Mg2Al3InO8 (space group Cm, no. 8) / PBEsol / formation energy -2.6 eV atom⁻¹
Al4AsBi3 (space group Pmm2, no. 25) / LDA / formation energy -0.1 eV atom⁻¹
HfAuAl (space group P-6m2, no. 187) / RPA@r2SCAN / formation energy -0.5 eV atom⁻¹
NaAgBr6 (space group R-3) / r2SCAN / formation energy -0.5 eV atom⁻¹
TaW2Mo (space group C2/m, no. 12) / PBEsol / formation energy -0.1 eV atom⁻¹
Ca2O2BrCl (space group C2/m) / optB88-vdW (remark: doubtful: it includes the strain energy of another functional's geometry) / formation energy -2.4 eV atom⁻¹
epsilon-indium monoselenide / PET-MAD-S 1.6 (machine-learned potential) (remark: doubtful: it includes the strain energy of another functional's geometry) / formation energy -0.7 eV atom⁻¹; vs expt.: InSe (phase not stated): formation enthalpy -28 kcal/mol (298 K)
Mg3Zn4S5Se2 (space group R3m, no. 160) / PBEsol / formation energy -1.0 eV atom⁻¹
AlB2N2P (space group I-4m2, no. 119) / LDA (remark: doubtful: it includes the strain energy of another functional's geometry) / formation energy -0.8 eV atom⁻¹
FeGaPb (space group F-43m, no. 216) / RPA@PBEsol (remark: not the ground state; doubtful: it includes the strain energy of another functional's geometry) / formation energy 0.3 eV atom⁻¹
A15 Ti3Pt / optB86b-vdW / formation energy -0.7 eV atom⁻¹
HfIr3 (space group Pm-3m, no. 221) / PET-OMat-S (machine-learned potential) / formation energy -0.8 eV atom⁻¹
BaCoCuP2 (space group I-4m2) / r2SCAN+rVV10 / formation energy -0.7 eV atom⁻¹
Ba2SrCa3As6 (space group R32, no. 155) / PBEsol / formation energy -1.1 eV atom⁻¹
Sr5S4Se (space group C2/m, no. 12) / r2SCAN / formation energy -2.5 eV atom⁻¹
MgSc2O (space group R3m, no. 160) / MACE-MPA-0 (machine-learned potential) / formation energy -1.5 eV atom⁻¹
TiMo5Al2C4 (space group P3m1, no. 156) / optB88-vdW (remark: doubtful: it includes the strain energy of another functional's geometry) / formation energy -0.2 eV atom⁻¹
In3Ga3P4Sb2 (space group P3m1) / PBEsol / formation energy -0.2 eV atom⁻¹
Mn2Co4In3Ga3 (space group I4/mmm) / HSE06 (remark: doubtful) / formation energy 0.0 eV atom⁻¹
ZrVS4 (space group P2/m, no. 10) / LDA (remark: doubtful: it includes the strain energy of another functional's geometry) / formation energy -1.2 eV atom⁻¹
ZnPd2In (space group P4/mmm, no. 123) / LDA / formation energy -0.5 eV atom⁻¹
Ga2AsSb (space group P4/nmm, no. 129) / r2SCAN / formation energy 0.0 eV atom⁻¹
AlAsSiS (space group P3m1, no. 156) / rev-vdW-DF2 / formation energy -0.5 eV atom⁻¹
Ba3ZnO4 (space group Cmmm, no. 65) / LDA / formation energy -2.4 eV atom⁻¹
BaBe2PAs (space group I4mm, no. 107) / TM / formation energy -0.7 eV atom⁻¹
KBaP (space group F-43m, no. 216) / PBEsol+D3(BJ) / formation energy -0.7 eV atom⁻¹
NaBeP (space group P-6m2, no. 187) / RPA@r2SCAN / formation energy -0.6 eV atom⁻¹
MgScAlO4 (space group Imma, no. 74) / PBEsol / formation energy -3.2 eV atom⁻¹
MgFeO4 (space group Pnc2, no. 30) / HSE06 / formation energy -1.2 eV atom⁻¹
Sr2AuP (space group Fm-3m) / r2SCAN / formation energy -1.0 eV atom⁻¹
ScNiAs (space group F-43m, no. 216) / PBEsol / formation energy -1.0 eV atom⁻¹
Sc2SbTe (space group P4/mmm) / PBEsol / formation energy -1.1 eV atom⁻¹